Calculated properties

Task: estimate the TASK result for an atomically thin sheet of SnPO₃F (tin(II) monofluorophosphate) (space group P2₁/c, no. 14) (2 layers).
Answer: conduction band minimum below the vacuum level 1.42 eV

Q: What does DFT (PBEsol) give for a Mn atom occupying a Pd lattice site (4-fold site) in Pd₆Ge₂S (space group P6̄2m, no. 189) (16.7% Mn)?
A: The a-axis lattice constant is 6.637 Å, the unit-cell edge length c is 3.345 Å, the avg. dopant–NN distance (4 neighbors) is 2.330 Å and the change in cell volume per atom is -2.346 %.

Task: estimate the BEEF-vdW result for the MgMnSi(100) surface (space group P4/nmm, no. 129) (5.7 Å film) (remark: doubtful: it includes the strain energy of another functional's geometry).
Answer: E_surf 1.59 J/m2

Q: What does r²SCAN+SOC give for the Sc₃Sb₂S(112̄0) surface (space group P3̄m1, no. 164) (5.9 Å film)?
A: The N(E) within ~0.2 eV of EF is 0.461 states/eV per atom.

Q: What does rev-vdW-DF2 give for the FeAlGe(001) surface (space group P4/nmm, no. 129) (10.9 Å film)?
A: The N(E) within ~0.2 eV of EF is 0.580 states/eV per atom.

Task: estimate the r2SCAN meta-GGA result for a P atom occupying a S lattice site (5-fold site) in LaYS₃ (lanthanum yttrium sulfide) (space group P2₁/m, no. 11) (1 in 24).
Answer: net spin magnetisation per cell 1 μB and largest atomic spin magnetic moment 0.521 μB

Q: What does DFT (PBEsol) give for Pt substituting for Au in Mg3Au2Zn (space group P4/mmm) (1 in 16)?
A: The substitution energy is -0.45 eV.

Task: estimate the HSE06 hybrid DFT result for an atomically thin sheet of NbW₄S₈Se₂ (space group Cm, no. 8) (2 layers).
Answer: WF 5.89 eV

Task: estimate the HSE06+D3(BJ) result for an atomically thin sheet of Hf₃SnSe₆Te₂ (space group Cm, no. 8) (2 layers).
Answer: calculated energy band gap 0.00 eV

Q: What does HSE06 hybrid DFT give for KMnSbI₆ (space group P312, no. 149)?
A: The calculated energy band gap is 3.13 eV.

Task: estimate the DFT (PBEsol) result for the Hf₂Ni₃Cu₄(001) surface (space group C2/m, no. 12) (12.0 Å film).
Answer: WF 4.84 eV

Q: What does r2SCAN meta-GGA give for Mn substituting for Pt (5-fold site) in MoPt2Si3 (space group Pmc21) (25% Mn)?
A: The a-axis lattice constant is 3.476 Å, the b lattice parameter is 9.155 Å, the unit-cell edge length c is 5.490 Å, the avg. dopant–NN distance (5 neighbors) is 2.451 Å and the change in cell volume per atom is -1.058 %.

Q: What does GAM give for the (10-10) surface of Mn2Co3Ge (space group P-3m1) (10.4 Å film)?
A: The net magnetization is 1.73 μB/atom.

Q: What does PET-OMat-S (machine-learned potential) give for ScNiLiAl (space group Imm2, no. 44)?
A: The bulk modulus B is 85 GPa.

Task: estimate the r2SCAN meta-GGA result for the neutral vanadium vacancy in VCrB₂ (space group Amm2, no. 38) (28-atom cell, from the pure elements).
Answer: formation enthalpy 3.70 eV

Q: What does HSE06 hybrid DFT give for the neutral C vacancy (site 3 of 6) in Ta₃Nb₂TiC₆ (space group P1, no. 1) (24-atom cell, from the pure elements) (remark: doubtful: it includes the strain energy of another functional's geometry)?
A: The formation enthalpy is 0.50 eV.

Task: estimate the r2SCAN meta-GGA result for the neutral N vacancy (next to 6 Nb) in Nb₅WC₂N₄ (space group Imm2, no. 44) (24-atom cell).
Answer: average outward breathing displacement of the defect's nearest neighbours 0.023 Å and maximum host-atom displacement 0.035 Å

Task: estimate the r2SCAN meta-GGA result for NaLiCuAs (space group Ama2, no. 40).
Answer: elastic Debye temperature θD 274.5 K

Q: What does DFT (PBEsol) give for K₂SrCr₂O₈ (space group R3̄m, no. 166)?
A: The E_form is -2.24 eV/atom.

Q: What does SG4 give for Ni₂CuTe₂S₄ (space group Cm, no. 8)?
A: The calculated energy band gap is 0.00 eV.

Task: estimate the DFT (PBEsol) result for neutral Cl on the Cu site in La₅Cu₄P₄O₄Cl₂ (space group I4/mmm, no. 139) (38-atom cell, from the pure elements) (remark: doubtful: the cell, or its vacuum, may be too small for this result).
Answer: formation enthalpy 1.02 eV

Q: What does DFT-LDA give for a Ge atom occupying an Al lattice site (site 2 of 2) in In₄Al₂NP₅ (space group Pm, no. 6) (1 in 4)?
A: The calculated E_LUMO − E_HOMO is 0.000 eV.

Task: estimate the HSE06 hybrid DFT result for the HfTi₂C₃(100) surface (space group I4/mmm, no. 139) (9.4 Å film).
Answer: calculated energy band gap 0.00 eV

Q: What does DFT (PBEsol) give for GaAl₅As₄Sb₂ (space group Cm, no. 8)?
A: The a-axis lattice constant is 7.112 Å, the b lattice parameter is 4.136 Å, the unit-cell edge length c is 20.36 Å, the crystallographic density Dx is 4.147 g/cm3, the average nearest-neighbor distance ⟨dNN⟩ is 2.505 Å and the average bond length from As to its 4 closest atoms is 2.493 Å.

Task: estimate the DFT (PBEsol) result for a Re atom occupying a Ga lattice site in L21 Co₂MnGa (25% Re).
Answer: N(E) within ~0.4 eV of EF 0.547 states/eV per atom, near-EF spin polarization 47.73 %, net spin magnetisation per cell 19.94 μB and largest atomic spin magnetic moment 3.128 μB

Task: estimate the r²SCAN+D3(BJ) result for a Cd atom occupying a Mg lattice site in Mg₂Sc₂Ir₄B (space group I4/mmm, no. 139) (1 in 8).
Answer: substitution energy 0.93 eV

Task: estimate the MACE-MPA-0 (machine-learned potential) result for the neutral Hf vacancy (site 2 of 2) in HfTaNbN₃ (space group P3m1, no. 156) (48-atom cell, from the pure elements).
Answer: formation enthalpy 2.01 eV

Q: What does HSE06 hybrid DFT give for the (001) surface of Co5Se8 (space group F-43m) (9.7 Å film) (remark: doubtful: it includes the strain energy of another functional's geometry)?
A: The E_surf is 0.34 J/m2.

Q: What does r2SCAN meta-GGA give for Ni substituting for Cu (site 2 of 2) in CuBiO2 (space group P-1) (1 in 6)?
A: The a-axis lattice constant is 3.596 Å, the b lattice parameter is 5.962 Å, the unit-cell edge length c is 6.805 Å, the avg. dopant–NN distance (2 neighbors) is 1.767 Å and the change in cell volume per atom is -0.324 %.

Q: What does r²SCAN+SOC give for Pd₃Te₂Se₂ (space group Cm, no. 8) (remark: doubtful: it includes the strain energy of another functional's geometry)?
A: The ΔE_mix vs. C2/m Pd₃Te₄ and C2/m Pd₃Se₄ is 8.342 meV/atom.

Task: estimate the TM result for a Bi atom occupying a Ti lattice site (site 2 of 2) in La₄Ti₃O₁₂ (space group R3̄, no. 148) (1 in 6) (remark: doubtful: it includes the strain energy of another functional's geometry).
Answer: substitution energy 7.82 eV

Task: estimate the r²SCAN+D3(BJ) result for Se substituting for S (site 2 of 2) in AgAlS2 (space group Pna21) (1 in 16).
Answer: substitution energy 0.52 eV